{"compound": "amorphous Ta2O5 surface with an OH density of 4.7 nm⁻²", "system": "reaction O-H* + Ru(PhEt)(Et-chd) → O-Ru(Et-chd)(PhEt·H)* (Ru(PhEt)(Et-chd) = (1-ethyl-1,4-cyclohexadiene)(ethylbenzene)ruthenium), in-plane cell area 1.27 nm², pressure of the gas 10 Pa", "method": "transition-state theory on HSE06-D3(BJ)//r²SCAN+rVV10", "remark": "r2SCAN+rVV10 missed its lab check on sticking probabilities; a lower path may exist; one patch of a glass that a learned potential made; the path runs on past a lower product; the product can fall back, so it assumes a further step that takes 1 s; the slab has a lower form; with estimated vibrations", "lg(r_net / s⁻¹) per site, competing pathways excluded, T = 150 °C": -10.4, "lg(r_net / s⁻¹) per site, competing pathways excluded, T = 250 °C": -8.8, "lg(r_net / s⁻¹) per site, competing pathways excluded, T = 350 °C": -9.4, "lg(r_net / s⁻¹) per site, competing pathways excluded, T = 450 °C": -10.3}
{"compound": "amorphous HfO2 surface with an OH density of 6.7 nm⁻²", "system": "reaction C2H5S2* + H* → ethanedithiol at a full inhibitor layer of 1,2-ethanedithiol (bound by ethanedithiol + OH* → C2H5S2* + H2O; 3.3 per nm²), 1.19 nm² supercell", "method": "HSE06-D3(BJ)//r²SCAN+rVV10", "remark": "r2SCAN+rVV10 missed its lab check on layers' densities and losses; one patch of a glass that a learned potential made", "activation energy (E_act) [eV]": 0.94, "E_rxn, adsorbed final state [eV]": 0.72, "energy change of reaction, with the gaseous product released from the surface [eV]": 2.08, "desorption energy of the gaseous by-product [eV]": 1.36}
{"compound": "bare Ru(0001)", "system": "reaction C6H15O3Si* → C6H14O3Si + H* at a full inhibitor layer of trimethoxy(propyl)silane (bound by Si(nPr)(OMe)3 → SiC6H15O3* + ½ H2; 1.9 per nm²), 1.57 nm² cell", "method": "RPBE//r²SCAN+rVV10", "remark": "r2SCAN+rVV10 missed its lab check on layers' densities and losses", "activation energy (E_act) [eV]": 0.77, "E_rxn, adsorbed final state [eV]": 0.10, "energy change of reaction, with the gaseous product released from the surface [eV]": -1.01, "desorption energy of the gaseous by-product [eV]": -1.11}
{"compound": "Cu (111), bare", "system": "reaction [C6H6N]* + Ta(NMe2)5 → NMe2* + [C6H6N]Ta(NMe2)4 (Ta(NMe2)5 = pentakis(dimethylamido)tantalum) at a full inhibitor layer of aniline (bound by aniline → C6H6N* + ½ H2; 5.4 per nm²), less one molecule per cell,, in-plane cell area 1.48 nm², pressure of the gas 10 Pa", "method": "transition-state theory on r²SCAN+rVV10", "remark": "not checked against measurements; a surface atom is drawn up, over an unknown barrier; an inhibitor lifts off the surface, over an unknown barrier; from a constrained structure, not a true saddle; the products lie above the transition state; with estimated vibrations", "Arrhenius activation energy of the reaction from the adsorbed state at 250 °C [eV]": 1.97, "base-10 logarithm of the Arrhenius A factor for reaction from the adsorbed precursor state in s⁻¹ at 250 °C": 14.1, "log10 of the rate constant from the adsorbed state in s⁻¹ at 250 °C": -4.9, "log10 of the reactive sticking probability at 250 °C": -21.7}
{"compound": "NH2-terminated α-cristobalite SiO2(101) (4.9 NH2/nm²)", "system": "tricarbonyl(trimethylenemethane)ruthenium adsorbed, 1.63 nm² supercell", "method": "transition-state theory on HSE06-D3(BJ)//r²SCAN+rVV10", "remark": "not checked against measurements; the slab has a lower form; the surface is metastable, as it has a lower form", "Arrhenius activation energy for molecular desorption (250 °C) [eV]": 0.50, "log10 of the molecular desorption rate constant in s⁻¹ at 150 °C": 11.0, "log10 of the molecular desorption rate constant in s⁻¹ at 250 °C": 12.1, "log10 of the molecular desorption rate constant in s⁻¹ at 350 °C": 12.9}
{"compound": "clean TiN (100) facet", "system": "reaction MoCl5 → MoCl4* + Cl* at a full inhibitor layer of 1,2-ethanedithiol (bound by ethanedithiol → C2H5S2* + ½ H2; 3.4 per nm²), 1.78 nm² supercell", "method": "optB88-vdW//r²SCAN+rVV10", "remark": "not checked against measurements; other bonds change too; the inhibitors move aside, over an unknown barrier; the reference layer relaxed to a lower form", "final-state energy with products adsorbed, relative to reactants at infinite separation [eV]": -2.52}
{"compound": "amorphous Si3N4, surface groups: 4.3 NH2/nm² + 4.3 NH/nm²", "system": "Mo(CO)6 adsorbed on a full inhibitor layer of octylphosphonic acid (bound by OctPO3H2 + NH2* → PC8H18O3* + NH3; 4.3 per nm²), 1.16 nm² supercell", "method": "transition-state theory on HSE06-D3(BJ)//r²SCAN+rVV10", "remark": "not checked against measurements; one patch of a glass that a learned potential made; the slab has a lower form; with estimated vibrations", "Arrhenius activation energy for molecular desorption (250 °C) [eV]": 0.41, "log10 of the molecular desorption rate constant in s⁻¹ at 150 °C": 11.6, "log10 of the molecular desorption rate constant in s⁻¹ at 250 °C": 12.5}
{"compound": "W (110), bare", "system": "tetrakis(dimethylamido)hafnium adsorbed on a full inhibitor layer of phenylphosphonic acid (bound by PhPO3H2 → PC6H6O3* + ½ H2; 2.0 per nm²), less one molecule per cell,, 1.48 nm² supercell", "method": "transition-state theory on rev-vdW-DF2//r²SCAN+rVV10", "remark": "not checked against measurements; with estimated vibrations", "Arrhenius activation energy for molecular desorption (250 °C) [eV]": 2.06, "log10 of the molecular desorption rate constant in s⁻¹ at 150 °C": -0.9, "log10 of the molecular desorption rate constant in s⁻¹ at 250 °C": 3.8, "log10 of the molecular desorption rate constant in s⁻¹ at 350 °C": 7.0}